First-principles data

Pca2₁ ZrO2 with Gd on 3.12% and Ta on 3.12% of the cation sites, fully relaxed (zero stress), one Zr30GdTaO64 SQS realization, single ferroelectric domain, Voigt axes 1 ∥ long lattice vector and 3 ∥ P counted from fluorite by r²SCAN (remark: not checked against measurements) → piezoelectric constant e33 -1.56 C/m², piezoelectric constant e31 -2.11 C/m², piezoelectric constant e32 -1.92 C/m², piezoelectric constant e15 -0.32 C/m², piezoelectric constant e24 0.76 C/m²